DFT results

rev-vdW-DF2 run on CH3CH(O)CH2NCH2 adsorbed on Ni-terminated δ-Ni2Si(100) (axes b < a < c) finished: shortest adsorbate-to-substrate N–Ni bond distance = 1.93 Å, shortest adsorbate-to-substrate O–Si bond distance = 1.72 Å, shortest adsorbate-to-substrate O–Ni bond distance = 2.12 Å, longest C-N bond length in the adsorbate = 1.47 Å, maximum C-C bond length within the adsorbate = 1.54 Å, C–O bond distance in the adsorbate = 1.44 Å